First-principles data

gaseous SiCl3(SH), name: trichloro(sulfanyl)silane / binary-encounter-Bethe (BEB) theory on Hartree-Fock orbitals with an ωB97M-V threshold (remark: not checked against measurements) / total electron-impact ionization cross section at 12 eV 0.238 Å² / total electron-impact ionization cross section at 15 eV 1.56 Å² / total electron-impact ionization cross section at 20 eV 5.23 Å² / total electron-impact ionization cross section at 30 eV 10.3 Å² / total electron-impact ionization cross section at 50 eV 14.2 Å² / total electron-impact ionization cross section at 70 eV 14.9 Å²